hexagonal Y6FeAs2 (space group #189) | GGA-PBEsol | lowest optical-branch frequency at the BZ center (negative for an imaginary mode) 55.70 cm^-1
rhombohedral CS14 (space group #166) | RS-DDH | calculated energy gap 4.52 eV
rhombohedral SbNi2GaO6 (space group #146) | HSE | calculated direct band gap 3.253 eV | highest spin magnetic moment among all atomic sites 1.727 Bohr magnetons
trigonal NiAgPd2Au2 (space group #156) | r²SCAN (remark: doubtful) | spin polarization ratio near the Fermi energy -58.07 %
triclinic La2PdAuAg4 (space group #1) | SOGGA | mean density of states in a window of roughly ±0.4 eV centred on EF 0.389 states/eV per atom
Al4GaNP4 (space group Imm2) | PBEsol+D3(BJ) | conduction-band effective mass 0.19 m_e
cubic UPt4Ag (space group #216) | GGA-PBEsol | GH 103.0 GPa | Young's modulus (Voigt–Reuss–Hill average) 268.1 GPa | stiffness matrix element C11 327.2 GPa | stiffness matrix element C12 173.7 GPa | stiffness matrix element C44 125.4 GPa | Poisson's ratio (Hill) 0.301
trigonal V3Se4Te2 (space group #156), (11-20)-layered antiferromagnetic order | rev-vdW-DF2 (remark: doubtful: the cells may differ in a second way, such as a distortion that only some of them made, so their differences needn't come from the stated change) | ρ_calc 6.296 g/cm3